tetragonal MgZr2Sn (No. 139) by PBEsol -> atomic volume 21.0 A^3/atom
tetragonal SrInP (No. 129) by PBEsol -> atomic volume 27.9 A^3/atom